{"formula": "hexagonal LiNbTe2", "sg": "#194", "case": "neutral Te-on-Li antisite, 32-atom supercell", "xc": "HSE", "calculated energy of the lowest unoccupied state relative to the highest occupied state [eV]": 0.000}
{"formula": "monoclinic Y3Ru2Ge4(010) slab", "sg": "#12", "case": "8.6-Å-thick slab", "xc": "vdW-DF", "WF [eV]": 3.59}
{"formula": "rhombohedral Sc4RhPt2Zn(10-10) slab", "sg": "#166", "case": "5.3-Å-thick slab", "xc": "HSE12s", "electronic density of states near the Fermi level (within about 0.2 eV) [states/eV per atom]": 0.626}
{"formula": "trigonal molybdenum monoarsenide (MoAs)", "sg": "#156", "case": "neutral Mo interstitial, 36-site supercell, μ_As at the As-rich limit", "xc": "HSE", "remark": "doubtful: it includes the strain energy of another functional's geometry", "formation energy [eV]": 6.53}
{"formula": "tetragonal Ti3Pd4Sb4", "sg": "#121", "xc": "DFT-LDA", "remark": "doubtful: it includes the strain energy of another functional's geometry", "E_f [eV/atom]": -0.57}
{"formula": "tetragonal BaTeSe2", "sg": "#99", "xc": "GGA-PBEsol", "cell volume per atom [Å³/atom]": 30.4}
{"formula": "orthorhombic GaAl2As3(100) slab", "sg": "#31", "case": "8.0-Å-thick slab", "xc": "HSE", "electron affinity (EA) [eV]": 3.96}
{"formula": "orthorhombic Ga4P3As", "sg": "#36", "case": "neutral vacancy on the As sublattice, 32-atom supercell", "xc": "HSE", "remark": "doubtful: the moment doesn't fit the electron count, so bands are partly filled on this k-mesh", "calculated maximum gap around the Fermi energy [eV]": 0.758, "calculated energy of the lowest unoccupied state relative to the highest occupied state [eV]": 0.000, "total spin moment ms of the cell [μ_B]": 0.503, "largest local spin magnetic moment μ_spin [μ_B]": 0.089, "observed": "GaP0.75As0.25 (alloy, F-43m): band gap = 2.12 eV (300 K, indirect, single-crystal epitaxial film, optical measurement)"}
{"formula": "Ti4TaAl5", "sg": "P2/m", "case": "(110) surface, 5.2 Å film", "xc": "optB88-vdW", "WF [eV]": 3.98}
{"formula": "Hf4VC5", "sg": "I4/mmm", "case": "neutral V vacancy, 50-atom cell, from the pure elements", "xc": "MACE-MPA-0 (machine-learned potential)", "formation energy [eV]": 4.46}
{"formula": "ZrSnS4", "sg": "P1", "xc": "rVV10", "electronic density of states near the Fermi level (within about 0.4 eV) [states/eV per atom]": 0.178}
{"formula": "hexagonal La5CuBi3", "sg": "#193", "case": "Pd on the Cu site, 1 in every 4 substituted", "xc": "GGA-PBEsol", "electronic density of states near the Fermi level (within about 0.4 eV) [states/eV per atom]": 1.022}